r2SCAN+D3(BJ)-ATM gives a neutral vacant Cd site (Vac(Cd)) in rhombohedral K4CdBr6 (space group R-3c, no. 167) (44-atom simulation cell) a calculated widest gap in the density of states around EF of 3.791 eV and a calculated energy gap between occupied and unoccupied states of 0.022 eV. DFT-HSE06 predicts that cubic Mg2NF (space group Fd-3m, no. 227) has a unit-cell parameter a of 8.895 Å, a calculated density of 3.081 g/cm^3, an average nearest-neighbor distance of 2.159 Å and an avg. distance from F to its 6 NNs of 2.383 Å. Experiment gives Mg2NF (tetragonal, I41/amd) a density of 3.07 g/cm³ (X-ray density, powder X-ray diffraction). DFT-PBEsol predicts that orthorhombic Ba2SrSnTe4 (space group Amm2, no. 38) has a cell volume per atom of 38.5 A^3/atom. r2SCAN+rVV10 predicts that a neutral S-on-Te antisite (S(Te)) (site 3 of 3) in monoclinic ordered MoS0.75Se0.5Te0.75 (space group Pm, no. 6) (24-atom simulation cell) has a mean outward relaxation of the nearest neighbours around the defect of -0.053 Å and a maximum host-atom displacement of 0.061 Å. PET-OMat-S (machine-learned potential) gives rhombohedral RhPt2Al4 (space group R-3m, no. 166) a second-order elastic constant C44 of 80.68 GPa, a Poisson's ratio from the Hill-averaged bulk and shear moduli of 0.280, a vL (polycrystal) of 5.377 km s⁻¹, a transverse sound velocity vt of the polycrystalline aggregate of 2.974 km s⁻¹ and a Debye temperature from elastic constants of 396.4 K. DFT-r2SCAN gives a neutral vacant Ag site (Vac(Ag)) (site 3 of 3) in trigonal NiAg3In6 (space group P3m1, no. 156) (30-site supercell, all Δμ = 0 relative to the elemental phases) (remark: doubtful) an energy of formation of -0.22 eV. DFT-PBEsol predicts that a neutral vacant Ni site (Vac(Ni)) (site 3 of 3) in hexagonal Ni7B3 (space group P63mc, no. 186) (40-atom simulation cell) has an electronic density of states near the Fermi level (within about 0.4 eV) of 0.590 states/eV per atom. r2SCAN+SOC predicts that the (110) surface of tetragonal TaMo (space group I4/mmm, no. 139) (film thickness 11.2 Å) has an electronic density of states near the Fermi level (within about 0.2 eV) of 0.967 states/eV per atom. r2SCAN+rVV10 gives a Cd-on-Sb substitution (Cd(Sb)) (next to 2 Se and 4 Te) in monoclinic Ge2Sb2SeTe4 (space group Cm, no. 8) (1 out of 8) a ΔE_sub of -0.58 eV. DFT-PBEsol predicts that a neutral N vacancy in Ba2IrAgN (space group P4/mmm) (30-atom cell, from the pure elements) has an energy of formation of 3.91 eV. DFT-HSE06 gives a S-on-O substitution (S(O)) (site 1 of 3) in orthorhombic Y3O4Cl (space group Cmcm, no. 63) (1 out of 16) a ΔE_sub of 2.87 eV. DFT-r2SCAN predicts that orthorhombic Nb5Mo (space group Cmmm, no. 65) has an electronic density of states near the Fermi level (within about 0.4 eV) of 1.149 states/eV per atom. DFT-r2SCAN gives the (110) surface of tetragonal Sc4ZrCu5 (space group P4/mmm, no. 123) (film thickness 9.0 Å) a surface energy of 1.41 J/m². DFT-HSE06 predicts that the (10-10) surface of TiPdSi (space group P-62m) (14.7 Å film) has a calculated VBM–CBM gap of 0.00 eV. DFT-HSE06 gives the (110) surface of NiZnAl4 (space group I41/amd) (6.1 Å film) a work function of 4.54 eV. DFT-HSE06 gives tetragonal Pb4MgTe3Se2 (space group I4mm, no. 107) a calculated VBM–CBM gap of 1.24 eV.